Simulation summary

According to r2SCAN+rVV10, LiTl3Np2S6 (C2/m) has a cohesive energy of 4.39 eV/atom and a density of 7.00 g/cm³.